Calculated properties

According to ωB97X-D3(BJ), gaseous ZnMe2(NH3) (name: amminedimethylzinc) has a Zn-C distance (center to ligand) of 1.970 Å, a Zn-N distance of 2.350 Å, a C-Zn-C angle of 162 degrees and a C-Zn-N angle of 99 degrees.

At the ωB97X-D3(BJ) level, gaseous Zn(CH2SiMe3)Cl⁺ (doublet, cation of: chloro(trimethylsilylmethyl)zinc) shows a Zn-C distance (center to ligand) of 2.020 Å, a Zn-Cl distance of 2.062 Å and a C-Zn-Cl angle of 178 degrees.

At the ωB97X-D3(BJ) level, gaseous ZnEtF (name: ethylfluorozinc) shows a Zn-C distance (center to ligand) of 1.926 Å, a Zn-F distance of 1.761 Å and a C-Zn-F angle of 180 degrees.

At the ωB97X-D3(BJ) level, gaseous ZnMe(NHMe)⁺ (doublet, cation of: methyl(methylamido)zinc) shows a Zn-C distance (center to ligand) of 1.911 Å, a Zn-N distance of 1.966 Å and a C-Zn-N angle of 179 degrees.